{"compound": "CaAuN", "space_group": "P42/mmc, tetragonal", "method": "r2SCAN meta-GGA", "D_calc [g/cm^3]": 7.89, "ΔE vs. competing phases [meV atom⁻¹]": 215, "DOS at EF [per eV per atom]": 0.06}
{"compound": "LaCuPO", "space_group": "P4/nmm", "method": "r2SCAN meta-GGA", "D_calc [g/cm^3]": 6.06, "ΔE vs. competing phases [meV atom⁻¹]": 30, "energy of cohesion [eV atom⁻¹]": 5.47, "DOS at EF [per eV per atom]": 0.36}
{"compound": "Ca2Hg", "space_group": "Pnma, orthorhombic", "method": "r2SCAN meta-GGA", "D_calc [g/cm^3]": 4.98, "ΔE vs. competing phases [meV atom⁻¹]": -13, "energy of cohesion [eV atom⁻¹]": 1.99, "DOS at EF [per eV per atom]": 0.80}
{"compound": "PdCl3", "space_group": "Immm", "method": "r²SCAN+rVV10", "D_calc [g/cm^3]": 4.10, "ΔE vs. competing phases [meV atom⁻¹]": 38, "energy of cohesion [eV atom⁻¹]": 2.72}
{"compound": "AlPaTiO6", "space_group": "P312, trigonal", "method": "r2SCAN meta-GGA", "D_calc [g/cm^3]": 6.54, "ΔE vs. competing phases [meV atom⁻¹]": 14, "energy of cohesion [eV atom⁻¹]": 7.03}
{"compound": "NaZnAs", "space_group": "P4/nmm, tetragonal", "method": "r2SCAN meta-GGA", "D_calc [g/cm^3]": 4.47}
{"compound": "NbVS6", "space_group": "P-1, triclinic", "method": "r²SCAN+rVV10", "D_calc [g/cm^3]": 3.79, "ΔE vs. competing phases [meV atom⁻¹]": 50, "energy of cohesion [eV atom⁻¹]": 4.62}
{"compound": "Li3Pd2Cu", "space_group": "P-3m1, trigonal", "method": "r2SCAN meta-GGA", "D_calc [g/cm^3]": 6.08, "energy of cohesion [eV atom⁻¹]": 3.05, "DOS at EF [per eV per atom]": 0.304}